{"compound": "Ta2VO6", "space_group": "C2/m", "system": "(010) surface, 3.7 Å film", "method": "DFT-HSE06", "theoretical electronic band gap [eV]": 1.59}
{"compound": "hexagonal IrB", "space_group": "P-6m2", "system": "(11-20)-oriented surface, 13.6-Å-thick slab", "method": "DFT-HSE06", "theoretical electronic band gap [eV]": 0.00}
{"compound": "Ti3SiC", "system": "(001) film, thickness t ≈ 12 Å (ordered-cell indices), Nb substitution at the outermost Ti sites", "method": "DFT-r2SCAN", "theoretical electronic band gap [eV]": 0.00}
{"compound": "Nb4Pt", "space_group": "Fmmm", "system": "(100) surface, 5.2 Å film", "method": "DFT-PBEsol", "theoretical electronic band gap [eV]": 0.00}
{"compound": "orthorhombic HfTi5In6", "space_group": "Immm", "method": "DFT-HSE06", "theoretical electronic band gap [eV]": 0.00}
{"compound": "tetragonal ScNiCu", "space_group": "I4mm", "system": "(110)-oriented surface, 9.0-Å-thick slab", "method": "PBEsol+DMFT", "theoretical electronic band gap [eV]": 0.00}
{"compound": "monoclinic Si2PN", "space_group": "P2/m", "method": "MS-B86bl", "theoretical electronic band gap [eV]": 0.30}
{"compound": "monoclinic Ag7Au2Cu", "space_group": "Pm", "method": "DFT-HSE06", "theoretical electronic band gap [eV]": 0.00}
{"compound": "hexagonal Ru4Rh3", "space_group": "P6_3/m", "system": "(0001)-oriented surface, 6.4-Å-thick slab", "method": "HSE12", "theoretical electronic band gap [eV]": 0.00}
{"compound": "orthorhombic Sc2Ru3In", "space_group": "Cmmm", "system": "(100)-oriented surface, 4.4-Å-thick slab", "method": "DFT-HSE06", "theoretical electronic band gap [eV]": 0.00}
{"compound": "monoclinic Cd8Zn2S2Te5Se3", "space_group": "C2", "method": "DFT-HSE06", "theoretical electronic band gap [eV]": 1.47}
{"compound": "orthorhombic BaMgS2", "space_group": "Pnma", "system": "(100)-oriented surface, 3.6-Å-thick slab", "method": "HISS+SOC", "theoretical electronic band gap [eV]": 3.63}
{"compound": "tetragonal SrScAs", "space_group": "P4/nmm", "method": "DFT-HSE06", "theoretical electronic band gap [eV]": 0.00}
{"compound": "tetragonal SrCa2Ga", "space_group": "P4/mmm", "system": "(110)-oriented surface, 10.6-Å-thick slab", "method": "DFT-r2SCAN", "theoretical electronic band gap [eV]": 0.00}
{"compound": "monoclinic IrSnS4", "space_group": "C2/m", "system": "sheet, number of layers: 4", "method": "r2SCAN+SOC", "theoretical electronic band gap [eV]": 0.00}
{"compound": "Mg2TaN3", "space_group": "C2/c", "system": "(110) surface, 9.9 Å film", "method": "HSEsol", "theoretical electronic band gap [eV]": 2.97}
{"compound": "CoCu2", "space_group": "P-6m2", "system": "(11-20) surface, 3.7 Å film", "method": "HSEsol", "theoretical electronic band gap [eV]": 0.00}
{"compound": "W2Mo3S9Se", "space_group": "Cm", "system": "sheet, 1 layer", "method": "r2SCAN+D3(BJ)", "theoretical electronic band gap [eV]": 1.80}
{"compound": "cubic MgRhNiIn", "space_group": "F-43m", "system": "(110)-oriented surface, 6.6-Å-thick slab", "method": "DFT-HSE06", "theoretical electronic band gap [eV]": 0.00}
{"compound": "orthorhombic KCuS", "space_group": "Pnma", "system": "(001)-oriented surface, 9.3-Å-thick slab", "method": "HISS", "theoretical electronic band gap [eV]": 2.57}
{"compound": "monoclinic ScBiSe3", "space_group": "P2_1/m", "system": "(010)-oriented surface, 5.9-Å-thick slab", "method": "DFT-HSE06", "theoretical electronic band gap [eV]": 1.38}
{"compound": "hcp Co", "space_group": "P6_3/mmc", "system": "(0001)-oriented surface, 9.9-Å-thick slab", "method": "DFT-HSE06", "theoretical electronic band gap [eV]": 0.00, "measured": "bulk Co (P63/mmc): band gap = 0 eV (a metal, no gap)"}
{"compound": "tetragonal MgPtIn", "space_group": "I4mm", "system": "(100)-oriented surface, 8.7-Å-thick slab", "method": "DFT-r2SCAN", "theoretical electronic band gap [eV]": 0.00}
{"compound": "orthorhombic Au3In2Sb", "space_group": "Cmcm", "method": "HISS", "theoretical electronic band gap [eV]": 0.00}
{"compound": "orthorhombic Fe6Pt5Ni", "space_group": "Immm", "method": "DFT-r2SCAN", "theoretical electronic band gap [eV]": 0.00}
{"compound": "cubic MgPtCuIn", "space_group": "F-43m", "system": "(110)-oriented surface, 11.2-Å-thick slab", "method": "HSEsol", "theoretical electronic band gap [eV]": 0.00}
{"compound": "tetragonal Ge2C", "space_group": "I4_1/amd", "method": "rMS-RPBEl", "theoretical electronic band gap [eV]": 0.00}
{"compound": "tetragonal LaZrPd2", "space_group": "P4/mmm", "method": "DFT-HSE06", "theoretical electronic band gap [eV]": 0.00}
{"compound": "tetragonal Nb2FePd", "space_group": "P4/mmm", "system": "(110)-oriented surface, 6.0-Å-thick slab", "method": "DFT-HSE06", "theoretical electronic band gap [eV]": 0.00}
{"compound": "tetragonal Zr5RuCo4", "space_group": "P4/mmm", "system": "(101)-oriented surface, 9.3-Å-thick slab", "method": "DFT-HSE06", "theoretical electronic band gap [eV]": 0.00}
{"compound": "cubic Ta3Ga2N", "space_group": "P4_132", "system": "(001)-oriented surface, 5.2-Å-thick slab", "method": "DFT-HSE06", "theoretical electronic band gap [eV]": 0.00}
{"compound": "tetragonal YSc2ZrSb2", "space_group": "I4mm", "method": "DFT-HSE06", "theoretical electronic band gap [eV]": 0.00}